DFT results

gaseous WCl5(SMe2), name: pentachloro(dimethyl sulfide)tungsten / ωB97M-V//ωB97X-D3(BJ) / proportion of W 5d character in the extra electron's orbital in the optimised anion structure 67 % / proportion of Cl 3p character in the extra electron's orbital in the optimised anion structure 28 % / root-mean-square orbital radius r_rms of the excess electron (relaxed anion) 1.8 Å
amorphous SiO2 with 4.1 OH per nm², tris(acetylacetonato)ruthenium adsorbed on a full inhibitor layer of bis(dimethylamino)dimethylsilane (bound by SiMe2(NMe2)2 + H* → SiC4H12N* + C2H7N; 2.1 per nm²), 1.45 nm² cell / r2SCAN+rVV10 (remark: not checked against measurements; crowded by its periodic images; one patch of a glass that a learned potential made; the slab has a lower form) / molecular adsorption energy (negative if bound) -0.90 eV
MoP [P-6m2], H bound to the P vacancy, hydrogen with 3 Mo and 1 P in its coordination shell / r2SCAN (remark: not checked against measurements) / binding energy Eb between the vacancy and the H interstitial (zero-point vibrations omitted, positive if binding is favourable) 0.79 eV / ZPE-corrected binding energy of interstitial hydrogen to the vacancy (positive for attraction) 0.87 eV
gaseous NbFCl2, name: dichlorofluoroniobium / ωB97X-D3(BJ) / mode 1 harmonic frequency (6 modes sorted low to high) 92 cm^-1 / mode 2 harmonic frequency (6 modes sorted low to high) 101 cm^-1 / mode 3 harmonic frequency (6 modes sorted low to high) 102 cm^-1 / mode 4 harmonic frequency (6 modes sorted low to high) 405 cm^-1 / mode 5 harmonic frequency (6 modes sorted low to high) 411 cm^-1 / mode 6 harmonic frequency (6 modes sorted low to high) 704 cm^-1
isolated slab with 12 metal-atom layers built from bulk P21/c ZrO2 in the (-101) orientation, pristine surface / r2SCAN+rVV10 (remark: not checked against measurements) / E_surf (mean of both faces) 1.65 J/m^2 / energy difference E − Em (m: bulk monoclinic P21/c phase) 304.2 meV per cation / size of the vacuum-level shift from one face to the other 0.00 eV
reaction Co(tmeda)* → Co(CH3N(CH2)CH2CH2N(CH3)CH3)* + H* on Si-terminated CoSi2(111), tmeda: tetramethylethylenediamine / harmonic transition-state theory on r2SCAN+rVV10//rev-vdW-DF2 (remark: the same calculation in rev-vdW-DF2 missed its lab check on barriers) / log10(k1/s⁻¹), forward step, T = 200 °C 3.1 / log10(k1/s⁻¹), forward step, T = 300 °C 4.9 / log10(k1/s⁻¹), forward step, T = 400 °C 6.3 / log10 of the reverse rate constant in s⁻¹ at 300 °C, per site at unit coverages 4.1
Cl at the Σ5 (001) twist GB in fcc Cu, solute concentration at the boundary of 1 atom/0.64 nm² / PBEsol (remark: the same calculation in r2SCAN missed its lab check) / ΔE_seg for the most stable segregation site, bulk Cu substitutional reference (negative = attractive) -0.80 eV
the gas-phase abstraction ScCl3 + H → ScCl2 + HCl / PBE0-D3(BJ)//ωB97X-D3(BJ) (remark: the same calculation in ωB97M-V missed its lab check on activation energies; the saddle lies below the separated products) / ΔH‡ (298 K, doublet path, vs. separated reactants) 9.5 kJ mol⁻¹
gaseous Ni(PMe3), name: (trimethylphosphine)nickel / binary-encounter-Bethe (BEB) theory on Hartree-Fock orbitals with an ωB97M-V threshold (remark: not checked against measurements; its ionization threshold is unsure; Hartree-Fock's electronic state may differ from DFT's; a ground state's spin is unsure) / k_ion (Maxwellian electrons, kBT = 2 eV) 1.9e-15 m³/s / k_ion (Maxwellian electrons, kBT = 3 eV) 6.9e-15 m³/s / k_ion (Maxwellian electrons, kBT = 5 eV) 2.7e-14 m³/s / k_ion (Maxwellian electrons, kBT = 10 eV) 1.1e-13 m³/s
a-Al2O3 with F coverage of 7.2 nm⁻², surface Al atom (bonded to F and 3 O, and to F of the adsorbate; 3.5 Å below the adsorbate-free surface's top heavy atom) beside reacted MoF6 (turned into F6MoO (with O from the slab, on Al)), adsorbate coverage of 0.90 per nm² / HSE06 ΔSCF on r2SCAN+rVV10 geometries (remark: its lab check passed, but had no case like this; one small patch, and a learned potential made the glass; the surface is metastable, as it has a lower form; its calibration, in a metal, may not carry over; other products may be lower) / EB(Al 2p3/2) (adsorbate-free surface E_vac = 0, calibrated to one experimental line) 81.50 eV
Cu3Au [Pm-3m], slip by 1/6[11-2] on the (111) plane, slip between atomic layers 2.12 Å apart, 2% in-plane biaxial tension / LDA on r2SCAN geometries (remark: not checked against measurements) / γus (normal relaxation only) 246 mJ/m² / GSFE at full slip (normal relaxation only) 208 mJ/m²
polar tetragonal (P4mm) PbZr0.5Ti0.5O3(001) slab between the (001) faces of two short-circuited silver electrodes, 17 cation planes thick, ending in (Zr,Ti)O2, ordered alloy, fcc Ag strained to fit the film, abrupt single-domain model / RPBE on r2SCAN+rVV10 geometries (remark: not checked against measurements; sensitive to the k-mesh; a band edge is near the Fermi level in r2SCAN+rVV10, so carriers may spill into the film) / out-of-plane electric field in the film (negative when opposite to the polarization) -4.5 MV/cm
clean Ru(0001), O atom (bonded to C, and to Ru of the surface; one of 2 alike) of intact adsorbed RuCpEt(CO)2, adsorbate coverage of 0.99 per nm² / r2SCAN ΔSCF on r2SCAN+rVV10 geometries (remark: its lab check passed, but had no case like this; at best metastable, as a reacted form is lower) / O 1s core-level binding energy relative to EF (calibrated against one experimental peak) 530.85 eV
isolated system of one neutral iron atom and one neutral rhodium atom, classical trajectories on the repulsive branch of the lowest potential curve found, Fe impinging on stationary Rh, laboratory impact energy / scalar-relativistic r2SCAN (remark: not checked against measurements) / cross-section for nuclear stopping at an energy of 154 eV 259 eV Å² / cross-section for nuclear stopping at an energy of 463 eV 504 eV Å² / cross-section for nuclear stopping at an energy of 1543 eV 962 eV Å² / cross-section for nuclear stopping at an energy of 4628 eV 1560 eV Å²
Ca/Ti co-substituted wurtzite GaN with cation-site fractions of 16.7% Ca and 16.7% Ti, (0001) film, 0% biaxial strain, one Ga32Ca8Ti8N48 SQS, single-domain / r2SCAN+rVV10 / electronic (clamped-ion) part of the piezoelectric coefficient e33 -0.89 C m⁻² / internal-strain term of e33 2.05 C m⁻² / elastic stiffness coefficient C33, clamped-ion contribution 363 GPa
La-doped layered hexagonal GaN (33.3% of cation sites, layers held flat), pinned to the wurtzite polymorph's (0001) surface mesh, biaxial in-plane strain of +1%, cation disorder from a single Ga32La16N48 SQS / PBEsol (remark: not checked against measurements) / energy referenced to the wurtzite film 284.4 meV per formula unit